With SCAN, we obtain for a neutral Al-site vacancy in Al2Mg [Fd-3m] (48-atom supercell, Mg-rich conditions) (remark: doubtful: it includes the strain energy of another functional's geometry) an E_form of 0.65 eV. Calculations on a substitutional As impurity at the S site (site 4 of 4) in MoSSe [Cm] (site fraction 1/8) with DFT-r2SCAN (remark: doubtful: it includes the strain energy of another functional's geometry) yield a substitution energy of 1.87 eV.